{"formula": "AgInSe2O8", "sg": "C2/m", "case": "neutral O vacancy (site 3 of 3), 36-atom cell, from the pure elements", "xc": "r2SCAN+rVV10", "ΔEf [eV]": 1.49}
{"formula": "Ga3P2As", "sg": "P3m1", "case": "neutral Ga_i, 48-atom supercell, referenced to the pure elements", "xc": "BLYP+D3(BJ)", "remark": "doubtful: it includes the strain energy of another functional's geometry", "ΔEf [eV]": 3.06}
{"formula": "Ba2Mg2Ga", "sg": "C2/c", "case": "neutral Ga_Mg, 40-atom supercell, referenced to the pure elements", "xc": "rMS-RPBEl", "remark": "doubtful: it includes the strain energy of another functional's geometry", "ΔEf [eV]": -0.72}
{"formula": "Ag2SnSiTe4", "sg": "Fmm2", "case": "neutral Ag_Sn, 32-atom supercell, referenced to the pure elements", "xc": "HSE06", "remark": "doubtful: it includes the strain energy of another functional's geometry", "ΔEf [eV]": 0.32}
{"formula": "Ge7S2SeTe4", "sg": "Cm", "case": "neutral V_S (site 1 of 2), 42-atom supercell, referenced to the pure elements", "xc": "rev-vdW-DF2", "remark": "doubtful: it includes the strain energy of another functional's geometry", "ΔEf [eV]": 2.19}
{"formula": "HfSn2SiO8", "sg": "Immm", "case": "neutral Li_i, 24-atom supercell, referenced to the pure elements", "xc": "SCAN", "remark": "doubtful: it includes the strain energy of another functional's geometry", "ΔEf [eV]": 3.18}
{"formula": "In6GaSb7", "sg": "P1", "case": "neutral Sb_In (site 5 of 6), 28-atom supercell, referenced to the pure elements", "xc": "PBEsol", "remark": "doubtful", "ΔEf [eV]": 1.29}
{"formula": "Pa3P4", "sg": "I-43d", "case": "neutral V_P, 28-atom simulation cell, Pa-rich chemical potentials", "xc": "PBEsol", "ΔEf [eV]": 0.92}